Calculated properties

According to r²SCAN, CaNNiP (space group P4/nmm) has a volume-normalized absorption cross section of a small nanosphere in water (400–700 nm) of 10 μm²/μm³ and a volume-normalized absorption cross section of a small nanosphere in water (700–1350 nm) of 21 μm²/μm³. According to r²SCAN, Pb2PtO6 (space group Pnnm) has a NN Pt–O separation of 1.98 Å and a NN Pb–O separation of 2.15 Å. According to r²SCAN, Ga16Rh7Ti6 (space group Fm-3m) has a CIE L* of 80, a CIELAB red-green coordinate a* of -1, a CIELAB b* (+ yellow, − blue) of 11 and a CIELAB chroma C* of 11. At the r2SCAN+U level, CrTaO4 (space group Cmmm) shows a chromium electric field gradient (V_zz) of 2.37 ×10²¹ V/m², a Cr-site field-gradient asymmetry parameter of 0.87, a Cr quadrupolar coupling magnitude of 8.58 MHz, a maximum chromium nuclear quadrupole resonance (NQR) frequency of 4.80 MHz, a tantalum electric field gradient (V_zz) of -23.1 ×10²¹ V/m² and a Ta-site field-gradient asymmetry parameter of 0.98. At the HSE06 level, YbPu(PO4)2 (space group C2) shows a calculated E_g (direct) of 1.15 eV. According to r2SCAN+rVV10, BiPSe2Y4 (space group P2/m) has a DOS at E_F with SOC of 0.39 per eV per atom. According to r²SCAN, Ba2N2O11Ti6 (space group Cm) has a DOS effective mass m_d* of the conduction band of 3.9 mₑ, a 300 K effective density of conduction-band states N_C of 1.9e+20 per cm³, a gap to the next-higher conduction band of 0.15 eV, a hole effective mass of 2.4 mₑ, an effective hole mass for density of states calculations of 9.1 mₑ and an effective DOS N_v (T = 300 K) of 6.9e+20 per cm³. At the r2SCAN+rVV10 level, FRbS2Zr (space group P21/m) shows a m_e*[010] of 0.35 mₑ and an electron effective mass along c of 5.4 mₑ. According to r²SCAN, AgZn2Zr3 (space group P4/mmm) has a worst-axis ρ_0λ of 25.6 ×10⁻¹⁶ Ω m². At the r2SCAN with spin–orbit coupling level, BaNa4P2 (space group R-3m) shows a spin-splitting energy ΔE (VB) of 0.00 meV, a coefficient α of the SOC-induced valence-band spin splitting of 0.00 eV Å, a SOC-induced conduction-band spin splitting of 0.00 meV and a linear spin-splitting coefficient of the conduction band of 0.00 eV Å. According to r²SCAN, TaNbZn (space group Cmmm) has a mean Bader charge on tantalum atoms of 0.19 e, a mean Bader charge on niobium atoms of 0.48 e and a mean Bader charge on zinc atoms of -0.66 e. According to r²SCAN, Al2Pt9Sn (space group P4/mmm) has an imaginary dielectric function ε_2 (interband only) at 3 eV of 15 and an imaginary dielectric function ε_2 (interband only) at 5 eV of 8.1.